Calculated properties

When a Ti atom (in Cl3Ti; bonded to 3 Cl, and to 4 W of the surface) of the adsorbed product of the step TiCl4 → TiCl3* + Cl* on clean (110) surface of tungsten (coverage 0.88 per nm²) is calculated with r2SCAN ΔSCF on r2SCAN+rVV10 geometries (remark: not checked against measurements; the product may have lower forms; less sure for a transition metal in a compound), the core-level Ti 2p3/2 binding-energy shift (relative to Ti bonded to 4 Cl in gaseous TiCl4, after adding the adsorbate-free surface's work function) is -5.35 eV, the initial-state part of the Ti 2p3/2 shift (relative to Ti bonded to 4 Cl in gaseous TiCl4, after adding the adsorbate-free surface's work function) is -1.82 eV and the final-state (screening) part of the Ti 2p3/2 shift (relative to Ti bonded to 4 Cl in gaseous TiCl4, after adding the adsorbate-free surface's work function) is -3.53 eV.
When GaN in the flat-layer P6_3/mmc-type hexagonal structure (planarity imposed), with Be on 4.17% and Hf on 4.17% of cation sites (stress-free, one quasi-random Ga44Be2Hf2N48 cell) is calculated with r2SCAN+rVV10, the effective coordination number of Ga is 3.5, the mean bond length of Ga is 1.935 Å, the effective coordination number of Be is 3.0, the mean bond length of Be is 1.746 Å, the effective coordination number of Hf is 4.3 and the mean bond length of Hf is 2.063 Å.
When an ordered monolayer of the thiol C12H10S (R-SH → RS* + ½ H2, R = biphenyl-4-yl) on (111) face of bare iridium is calculated with r2SCAN+rVV10 on rev-vdW-DF2 geometries (remark: not checked against measurements; a thicker slab probably binds a little more strongly; a small difference, which magnifies errors), the reaction energy per added molecule (on going from 3.93 to 4.49 per nm², negative if favourable) is -1.0 eV and the reaction energy per added molecule (on going from 4.49 to 5.24 per nm², negative if favourable) is -1.5 eV.
When the band of the O-H stretch of weakly hydrogen-bonded OH bonded to Hf and Si (one mode per cell) at the reacting site after the step Ga-O-H* + HfCl4 → Ga-O-HfCl3* + HCl (earlier: GaMe3 binds at O-H and loses Me as CH4, then H2O replaces the grafted group's Me with OH, releasing CH4 (twice)) on SiO2(101) (α-cristobalite, 4.9 single silanols/nm²) (1.6 nm² cell) is calculated with r2SCAN+rVV10 (remark: such values missed their lab check in r2SCAN+rVV10; the product may have lower forms), the harmonic wavenumber is 3530 cm-1 and the harmonic wavenumber with D in place of H is 2570 cm-1.
When the band of the C-O stretch of CO bonded to Mo (the higher in wavenumber of 2 such; one mode per cell) at the reacting site after the step Mo(CO)6 → Mo(CO)5* + CO* on clean (111) surface of aluminum (1.1 nm² cell) is calculated with r2SCAN+rVV10 (remark: such values missed their lab check in r2SCAN+rVV10; the product may have lower forms), the harmonic wavenumber is 2104 cm-1.
We ran DFT (r2SCAN) on one excess Fe atom in NiSi (No. 62) (having taken the site of one Ni, which it pushed off) and found that its Bader charge of Fe is -0.18 e, its magnetic moment of Fe is 1.26 μB, its relaxation volume is 13.1 Å³, its shortest Fe-Si distance is 2.29 Å and its shortest Fe-Ni distance is 2.47 Å.
We ran DFT (r2SCAN) on Nb solute at the Σ5(210)[001] STGB in fcc Cu (one solute atom per 0.86 nm²) (remark: only its sign was checked against measurements) and found that its Rice-Wang change in the work of separation per solute atom (negative if embrittling) (solute at its most stable site on either fracture surface) is 0.20 eV and its change in the work of separation per area (solute at its most stable site on either fracture surface) is 0.04 J/m².
We ran HSE06 at r2SCAN's lattice on interstitial H neighboring interstitial H in ZnTe (charge 0, nearly D2d symmetry) and found that its bond length H-H (at the defect, 64-site cell, one k-point) is 0.750 Å.
We ran DD-PBE0 on HSE06 geometries on Cu on Sn's site in rutile SnO2 (P42/mnm) (charge 0, spin 3/2, about C2v symmetry, nucleus: Cu with 6 O at 1.92 to 2.08 Å, part of the defect and with the most spin) (remark: not checked against measurements; the ground state is unsure) and found that its quadrupole coupling eQVzz/h of ⁶³Cu is -14.4 MHz.
When O loss from MoO2Br2* to give MoOBr2* and O* on the Si-terminated (112) facet of tetragonal-phase MoSi2 already covered by 12.1 O adatoms per nm² (1.24 nm² cell) is calculated with r2SCAN+rVV10//rev-vdW-DF2 (remark: the same calculation in rev-vdW-DF2 missed its lab check on clean surfaces' barriers; the surface itself rearranges; the layer rearranges into a higher form than its reference, and a lower one may exist; it may split as it lands; the layer has a lower arrangement that the search missed; may include a further rebuilding of the surface; only an estimate, as no saddle converged), the activation barrier from the adsorbed reactant is 1.12 eV.
We ran DD-r2SCAN on Au substituting for Zr in baddeleyite (ZrO2) (net spin 1 μB at charge -4 and 0 μB at charge -5) (remark: it has rearranged away from the named sites; one charge is never the lowest (negative U); an unsure charge correction; such values missed their lab check) and found that its vertical emission energy if radiative (electron capture at charge -4) is 0.13 eV and its vertical photoionization energy (electron release from charge -5) is 2.77 eV.
We ran BEEF-vdW + harmonic transition-state theory on rescaled rev-vdW-DF2 geometries and vibrations on outdiffusion of atomic hydrogen at the silicon/titanium-terminated TiSi(210) surface (axes b < c < a, the most weakly bound atom of an adsorbed layer of 10.3 H atoms/nm² (10 per cell), with the others left on the surface, from its most stable site up to 2.15 Å deep to that on the surface, no tunneling) (remark: not checked against measurements; the saddle leads to a state with another adatom moved) and found that its log10 of the rate constant in s⁻¹ (200 °C) is 6.7, its log10 of the rate constant in s⁻¹ (300 °C) is 7.8 and its log10 of the rate constant in s⁻¹ (400 °C) is 8.6.
When Al substituting for Si neighboring Mg substituting for Si in 4H-SiC (4H polytype, charge -1, spin 1, on the hexagonal site of Si and the quasi-cubic site of Si, about Cs symmetry, nucleus: C with 3 Si at 1.86 to 1.87 Å and 1 Mg at 2.15 Å, 3.55 Å from the atom with the most spin) is calculated with hybrid DFT (HSE06), the isotropic ¹³C hyperfine coupling a is 22.3 MHz, the axial ¹³C hyperfine coupling b (A∥ = a + 2b) is 24.2 MHz, the net spin on the atom (in its Voronoi cell) is 0.512 electrons, the net s spin on the atom (in its PAW sphere) is 0.016 electrons and the net p spin on the atom (in its PAW sphere) is 0.276 electrons.
We ran DFT (r2SCAN) on a Zn atom (bonded to 5 O; 3.84 Å from the defect) at an O vacancy (charge +2; the missing O was bonded to 2 Ga and 1 Zn; nearest metals Zn at 2.6 Å, Ga at 2.9 Å, Ga at 3.0 Å, Zn at 3.1 Å and Zn at 3.2 Å) in In-Ga-Zn oxide (amorphous, 1:1:2 metal atomic ratio) (remark: such values missed their lab check; a learned potential made the glass; includes a lasting rearrangement of the glass) and found that its quadrupole coupling C_Q of ⁶⁷Zn is 29.6 MHz and its field-gradient asymmetry η is 0.79.
We ran harmonic transition-state theory on optB88-vdW//rev-vdW-DF2 on SiH3F* scission to SiH2F* + H* on Si-terminated ZrSi2 (021) (axis convention c < a < b) (remark: the same calculation in rev-vdW-DF2 missed its lab check on barriers; the barrier may be too low, as DFT didn't follow the whole path) and found that its log10 of the forward rate constant in s⁻¹ (200 °C) is 9.7, its log10 of the forward rate constant in s⁻¹ (300 °C) is 10.2, its log10 of the forward rate constant in s⁻¹ (400 °C) is 10.6, its log10 of the backward rate constant in s⁻¹ (300 °C, per site at unit coverages) is 1.3 and its log10 of the reaction probability per collision from the gas (300 °C) is -1.5.
When the reaction of [WO2(HPO4)(OH)(H2O)2]⁻ with H3PO4 in water to give [WO2(H2PO4)2(OH)(H2O)]⁻ and H2O (ligand, in any protonation state: phosphate) is calculated with r2SCAN-D4/SMD//B3LYP-D4 with 12 explicit outer waters (remark: not checked against measurements, and ωB97M-V/SMD's mean absolute error on binding constants is 2.5 log units), the log10 of the equilibrium constant at 25 °C is -3.1.
We ran HSE06-D3(BJ)//r2SCAN+rVV10 on the reaction N-Zr(C5H5)(NMe2)2* + NH3 + NH3 → N-Zr(C5H5)(NH2)(NMe2)* + HNMe2 + NH3 (co-reactant's ligand exchange; following N-H* + ZrCp(NMe2)3 → N-Zr(C5H5)(NMe2)2* + HNMe2; the grafted Zr is bonded to one NH of the surface) on β-Si3N4(0001) terminated with 6.0 NH2 and 6.0 NH groups per nm² (1.50 nm² cell) and found that its lowest unoccupied level of the slab (after the step, with any gaseous product gone, relative to vacuum) is -0.83 eV.
When an O atom (bonded to 1 In, 1 Ga and 1 Zn; 3.34 Å from the defect) at an O vacancy (charge 0; the missing O was bonded to 2 In and 2 Zn; nearest metals In at 1.6 Å, Zn at 1.8 Å, In at 2.3 Å, Zn at 2.5 Å and Zn at 3.4 Å) in In-Ga-Zn oxide (amorphous, 2:1:3 metal atomic ratio) is calculated with DFT (r2SCAN) (remark: such values missed their lab check; a learned potential made the glass), the quadrupole coupling C_Q of ¹⁷O is 3.04 MHz and the field-gradient asymmetry η is 0.49.
When an In atom (neighbours O at 2.10, 2.20, 2.23, 2.24 and 2.41 Å; H at 1.80 Å; nearest metal Zn at 3.09 Å; 1.8 Å from the defect) at an O vacancy with one H 3.4 Å away (charge -1; as H on metal; the missing O was bonded to 3 In and 1 Ga; the metals nearest to the vacant site are Ga at 1.5 Å, Zn at 1.9 Å, Ga at 2.2 Å, Zn at 3.2 Å and Ga at 3.3 Å) in non-crystalline InGaZnO4 is calculated with DFT (r2SCAN) (remark: such values missed their lab check, which had only other elements; a learned potential made the glass; metals trap two of the electrons, and in HSE06 such forms are almost never as stable as charge +1), the quadrupole coupling C_Q of ¹¹⁵In is -290 MHz and the field-gradient asymmetry η is 0.73.
When a C atom (in C4F4; bonded to 2 F and C, and to O of the surface) of reacted hexafluorobutadiene (split into C4F4 (on Hf and O) and 2 × F (on Hf)) on bare m-HfO2(001) surface (coverage 0.95 per nm²) is calculated with HSE06 ΔSCF on r2SCAN+rVV10 geometries (remark: not checked against measurements; the surface is metastable, as it has a lower form; other products may be lower; less sure, as electrons probably drifted into a level that the hole pulls down), the core-level C 1s binding-energy shift (relative to C bonded to 2 F and C in gaseous C4F6) is 0.65 eV.
When Be on Al's site next to Zr on Al's site in wurtzite AlN (P63mc) (charge 0) is calculated with DFT (r2SCAN), the Bader charge of N (one atom 1.2 Å from the defect's centre) is -2.15 e, the Bader charge of N (one atom 1.9 Å from the defect's centre) is -2.37 e, the Bader charge of N (mean over 2 atoms 2.7 Å from the defect's centre) is -2.20 e, the Bader charge of Al (mean over 2 atoms 2.7 Å from the defect's centre) is 2.40 e, the Bader charge of N (mean over 2 atoms 2.8 Å from the defect's centre) is -2.40 e and the Bader charge of N (one atom 3.4 Å from the defect's centre) is -2.23 e.
We ran hybrid DFT (HSE06) on V_O with added F near the a-HfO2/a-SiO2 interface (model 2) (1.0 Å into the amorphous HfO2 from interface 1) (remark: one site in one model; not checked against measurements) and found that its binding energy (positive if bound) relative to interstitial F 6.0 Å into the amorphous HfO2 (Fermi level at the CBM of amorphous HfO2) is -1.26 eV.
We ran HISS on Fe substituting for Ti in rutile (TiO2) (net spin 5 μB at charge -1 and 4 μB at charge -2) (remark: depends on the cell's size; such barriers missed their lab check, and real ones can be far lower) and found that its Marcus capture barrier (electron capture at charge -1) is 0.02 eV.
When aqueous Si-O bond cleavage of SiF3-OAl(OH)3⁻ (Al silicate cluster model) by H3PO4 (3 further explicit waters, etchant at 1 mol/L, associative path) is calculated with ωB97M-V/C-PCM//B3LYP-D4 (remark: this method missed its lab check; includes the metal's uptake of water; the metal may hold too few waters; forms with a further bridge, which can be much lower, were left out), the Gibbs energy of the reactant complex relative to the separated reactants (25 °C) is -21.2 kJ/mol, the Gibbs energy of the first transition state relative to the separated reactants (Si-O forms, 25 °C) is 3.7 kJ/mol, the Gibbs energy of the first intermediate relative to the separated reactants (adduct, 25 °C) is -6.9 kJ/mol, the Gibbs energy of the second intermediate relative to the separated reactants (adduct, 25 °C) is 15.0 kJ/mol, the Gibbs energy of the third transition state relative to the separated reactants (Si-O forms, 25 °C) is 8.7 kJ/mol and the Gibbs energy of the third intermediate relative to the separated reactants (adduct, 25 °C) is -15.1 kJ/mol.
We ran DFT (r2SCAN) on Sn on Rh's site in RhSi (Pnma) (rich limits set by the pure elements or spontaneous vacancies, ignoring other compounds) (remark: not checked against measurements) and found that its solution energy (Rh-rich, Sn from bulk Sn) is 3.43 eV and its solution energy (Si-rich, Sn from bulk Sn) is 1.74 eV.
We ran hybrid DFT (HSE06) on Ru substituting for Al in ordered In0.5Al0.5P (No. 115) and found that its zero phonon line (hole capture at charge -1) is 1.34 eV, its relaxation energy (hole capture at charge -1) is 0.26 eV, its mean phonon energy (hole capture at charge -1) is 34 meV, its lower bound on the Huang Rhys factor (hole capture at charge -1) is 7.8, its classical barrier to nonradiative capture (hole capture at charge -1) is 1.09 eV and its emission peak if radiative (hole capture at charge -1) is 1.07 eV.
When the 102 O atoms in In-Ga-Zn oxide (amorphous, 4:1:1 metal atomic ratio) (defect-free, quenched sample 7) is calculated with DFT (r2SCAN) (remark: not checked against measurements; a learned potential made the glass), the mean initial-state O 1s binding-energy shift (of the 13 bonded to 2 In and 1 Ga, relative to the mean of all) is -0.02 eV, the mean initial-state O 1s binding-energy shift (of the 11 bonded to 2 In, 1 Ga and 1 Zn, relative to the mean of all) is 0.24 eV, the mean initial-state O 1s binding-energy shift (of the 6 bonded to 2 In and 1 Zn, relative to the mean of all) is -0.21 eV, the mean initial-state O 1s binding-energy shift (of the 17 bonded to 3 In, relative to the mean of all) is -0.33 eV, the mean initial-state O 1s binding-energy shift (of the 4 bonded to 3 In and 1 Ga, relative to the mean of all) is 0.30 eV and the mean initial-state O 1s binding-energy shift (of the 11 bonded to 3 In and 1 Zn, relative to the mean of all) is -0.01 eV.
We ran DFT (r2SCAN) on an In atom (neighbours O at 2.06, 2.15, 2.21 and 2.27 Å; H at 2.25 Å; nearest metal In at 3.03 Å; 2.02 Å from the defect) with the most spin in its sphere at an O vacancy holding one H (charge 0; as H on metal; the missing O was bonded to 3 In and 1 Zn; nearest metals In at 2.0 Å, In at 2.1 Å, In at 2.4 Å, Zn at 2.5 Å and Zn at 3.5 Å) in In-Ga-Zn oxide (amorphous, 2:1:1 metal atomic ratio) (remark: not checked against measurements; a learned potential made the glass; it may ionize in a larger cell; this method's Ga and In couplings were 30 to 70% too small in two measured radicals; the isotropic part lacks core polarization; this form is never the stable one in HSE06) and found that its isotropic ¹¹⁵In hyperfine coupling is 2237 MHz, its principal ¹¹⁵In hyperfine value (smallest in size) is 2177 MHz, its principal ¹¹⁵In hyperfine value (middle in size) is 2183 MHz and its principal ¹¹⁵In hyperfine value (largest in size) is 2352 MHz.
When one triplet O2 molecule in amorphous SiOₓ with x = 1.75 (modelled as Si40O70) (at one cell's lowest site, centred 3.11 Å from the nearest atom of the undisturbed glass, closest contact O to O 3.08 Å) is calculated with r2SCAN on r2SCAN+rVV10 geometries (remark: not checked against measurements; the glass is a bond-switching model; the search can miss sites where the gas takes an electron or reacts), the solution energy (from the free gas, negative if bound) is -0.10 eV.
When gaseous Nb(NMe2) (name: (dimethylamido)niobium) is calculated with G0W0@ωB97X-D3(BJ)//ωB97X-D3(BJ) (remark: not checked against measurements), the binding energy of occupied level 7 (counted from the highest, with levels of like energy grouped) is 15.0 eV, the binding energy of occupied level 8 (counted from the highest, with levels of like energy grouped) is 15.4 eV, the binding energy of occupied level 9 (counted from the highest, with levels of like energy grouped) is 15.6 eV, the binding energy of occupied level 10 (counted from the highest, with levels of like energy grouped) is 19.8 eV, the binding energy of occupied level 11 (counted from the highest, with levels of like energy grouped) is 22.8 eV and the binding energy of occupied level 12 (counted from the highest, with levels of like energy grouped) is 27.1 eV.
When the transition state of the gas-phase protolysis W(OH)F5 + H2O → W(OH)2F4 + HF (singlet path) is calculated with ωB97X-D3(BJ), the W-F distance (breaking bond) is 2.24 Å, the W-F Mayer bond order (breaking bond) is 0.42, the H-O distance (breaking bond) is 1.27 Å, the H-O Mayer bond order (breaking bond) is 0.36, the W-O distance (forming bond) is 2.04 Å and the W-O Mayer bond order (forming bond) is 0.81.
When a surface O atom (bonded to 2 H; donating an H bond to Cl, donating an H bond to O; 0.4 Å below the adsorbate-free surface's top heavy atom) beside reacted HCl (split into Cl (on Ge) and H2O (with OH from the slab, with no bond to the surface)) on Ge(100)-(2×1) slab with one OH at the same end of every dimer in a row and one H at the opposite end (coverage 0.78 per nm²) is calculated with r2SCAN ΔSCF on r2SCAN+rVV10 geometries (remark: other products may be lower), the core-level O 1s binding energy (from the vacuum level of the adsorbate-free surface, calibrated to one measured line) is 536.81 eV.